{"compound": "Co3 Fe2 Mn2", "space_group": "Imm2", "system": "(100) facet, thickness t = 3.6 Å", "method": "MACE-MPA-0 (machine-learned potential)", "γ_surf [J/m^2]": 2.44}
{"compound": "Ca2 Ga3 Ni2", "space_group": "C2/m", "system": "(100) facet, thickness t = 13.4 Å", "method": "SG4", "remark": "doubtful: it includes the strain energy of another functional's geometry", "γ_surf [J/m^2]": 1.15}
{"compound": "Al1 C4 Ti1 V2", "space_group": "C2/m", "system": "(010) facet, thickness t = 5.9 Å", "method": "HSEsol", "remark": "doubtful: it includes the strain energy of another functional's geometry", "γ_surf [J/m^2]": 3.29}
{"compound": "Hf3 In2 Pd1 Pt2 Zn1", "space_group": "Amm2", "system": "(010) facet, thickness t = 19.3 Å", "method": "OFR2", "remark": "doubtful: it includes the strain energy of another functional's geometry", "γ_surf [J/m^2]": 1.79}
{"compound": "Al2 Cu3 Zn1", "space_group": "Imma", "system": "(001) facet, thickness t = 6.3 Å", "method": "vdW-DF2", "remark": "doubtful: it includes the strain energy of another functional's geometry", "γ_surf [J/m^2]": 0.37}
{"compound": "Ba2 Bi1", "space_group": "I4/mmm", "system": "(100) facet, thickness t = 7.8 Å", "method": "GGA-PBEsol", "γ_surf [J/m^2]": 0.47}
{"compound": "MgNiSn2", "space_group": "Cmmm", "system": "(100) surface, 4.6 Å film", "method": "GAM", "remark": "doubtful: it includes the strain energy of another functional's geometry", "γ_surf [J/m^2]": 0.64}
{"compound": "Mg2Sc2Pt3", "space_group": "R-3m", "system": "(10-11) surface, 11.6 Å film", "method": "DFT-LDA", "remark": "doubtful: it includes the strain energy of another functional's geometry", "γ_surf [J/m^2]": 1.78}
{"compound": "Cu1 In1 Pd1 Ti1", "space_group": "F4̄3m", "system": "(110) facet, thickness t = 8.9 Å", "method": "GGA-PBEsol", "γ_surf [J/m^2]": 1.63}
{"compound": "Ga2 Pt1 Zr2", "space_group": "P4/mbm", "system": "(100) facet, thickness t = 6.5 Å", "method": "r2SCAN meta-GGA", "γ_surf [J/m^2]": 1.99}
{"compound": "V4AuSiC2", "space_group": "P-6m2", "system": "(11-20) surface, 5.8 Å film", "method": "r2SCAN meta-GGA", "γ_surf [J/m^2]": 2.65}
{"compound": "Ag5 Au4 In1", "space_group": "C2/m", "system": "(100) facet, thickness t = 21.7 Å", "method": "SG4", "remark": "doubtful: it includes the strain energy of another functional's geometry", "γ_surf [J/m^2]": 1.19}
{"compound": "CrNi5", "space_group": "P4/mmm", "system": "(110) surface, 5.2 Å film", "method": "MACE-MPA-0 (machine-learned potential)", "γ_surf [J/m^2]": 2.56}
{"compound": "GaAlS2Se", "space_group": "Cm", "system": "(010) surface, 11.2 Å film", "method": "PET-OMat-S+D3(BJ) (machine-learned potential)", "γ_surf [J/m^2]": 0.53}
{"compound": "B4 Hf1 Ta1", "space_group": "P6/mmm", "system": "(112̄0) facet, thickness t = 7.8 Å", "method": "GGA-PBEsol", "γ_surf [J/m^2]": 3.17}
{"compound": "Cu5 Pt4", "space_group": "I4/mmm", "system": "(001) facet, thickness t = 5.7 Å", "method": "MEAM (force field)", "γ_surf [J/m^2]": 1.86}
{"compound": "Ag1 Au2 In1 Mg2 Y3", "space_group": "Amm2", "system": "(110) facet, thickness t = 5.8 Å", "method": "optPBE-vdW", "remark": "doubtful: it includes the strain energy of another functional's geometry", "γ_surf [J/m^2]": 1.20}
{"compound": "Co3Pt4Ni2", "space_group": "C2/m", "system": "(001) surface, 15.0 Å film", "method": "r2SCAN meta-GGA", "γ_surf [J/m^2]": 2.28}
{"compound": "Ca1 Mg5 Pt6", "space_group": "Cmmm", "system": "(010) facet, thickness t = 12.7 Å", "method": "r2SCAN meta-GGA", "γ_surf [J/m^2]": 1.55}
{"compound": "Hg2 Mg1 Se3", "space_group": "Imm2", "system": "(100) facet, thickness t = 8.6 Å", "method": "HSE06 hybrid DFT", "γ_surf [J/m^2]": 0.24}
{"compound": "Al4 As1 Sb3", "space_group": "P3m1", "system": "(112̄0) facet, thickness t = 6.4 Å", "method": "GGA-PBEsol", "γ_surf [J/m^2]": 0.59}
{"compound": "Cr1 Mn2 Si1", "space_group": "P4/mmm", "system": "(110) facet, thickness t = 3.9 Å", "method": "MACE-MPA-0 (machine-learned potential)", "γ_surf [J/m^2]": 1.96}
{"compound": "Br3 Ca1 Cs1", "space_group": "Cmcm", "system": "(110) facet, thickness t = 12.4 Å", "method": "GGA-PBEsol", "γ_surf [J/m^2]": 0.24}
{"compound": "Fe1 Ga6 Y2", "space_group": "Fm3̄m", "system": "(111) facet, thickness t = 9.9 Å", "method": "HSE06 hybrid DFT", "remark": "doubtful: it includes the strain energy of another functional's geometry", "γ_surf [J/m^2]": 1.00}
{"compound": "Ce1 H1 Ru1 Si1", "space_group": "P4/nmm", "system": "(100) facet, thickness t = 8.3 Å", "method": "GGA-PBEsol", "γ_surf [J/m^2]": 1.88}
{"compound": "Al3 As5 Ga2", "space_group": "Cm", "system": "(010) facet, thickness t = 8.0 Å", "method": "vdW-DF3-opt2", "remark": "doubtful: it includes the strain energy of another functional's geometry", "γ_surf [J/m^2]": 0.82}
{"compound": "Ag2 Ge1 Hg1 S1 Se3", "space_group": "Cm", "system": "(010) facet, thickness t = 4.1 Å", "method": "WC", "remark": "doubtful: it includes the strain energy of another functional's geometry", "γ_surf [J/m^2]": 0.46}
{"compound": "V8Au", "space_group": "I4/mmm", "system": "(100) surface, 13.3 Å film", "method": "MACE-MPA-0 (machine-learned potential)", "γ_surf [J/m^2]": 2.58}
{"compound": "Ge1 Hf1 Ni1", "space_group": "P6₃mc", "system": "(101̄0) facet, thickness t = 10.6 Å", "method": "PET-OMat-S (machine-learned potential)", "γ_surf [J/m^2]": 2.04}
{"compound": "Cl6 Rb2 Ta1", "space_group": "Fm3̄m", "system": "(111) facet, thickness t = 11.5 Å", "method": "GGA-PBEsol", "γ_surf [J/m^2]": 0.07}
{"compound": "La2 P1 Sb2 Sc2", "space_group": "I4/mmm", "system": "(100) facet, thickness t = 9.6 Å", "method": "r2SCAN+SOC", "remark": "doubtful: it includes the strain energy of another functional's geometry", "γ_surf [J/m^2]": 0.80}
{"compound": "Ir2 La1 Mg4", "space_group": "P4₂/mnm", "system": "(100) facet, thickness t = 8.4 Å", "method": "vdW-DF-C09", "remark": "doubtful: it includes the strain energy of another functional's geometry", "γ_surf [J/m^2]": 1.62}